Computed values

1. MoTaN2 (P-3m1): HSE06 hybrid DFT calculated energy band gap 0.0 eV
2. YCoSb2 (P4/nmm): PBEsol+DMFT calculated energy band gap 0.0 eV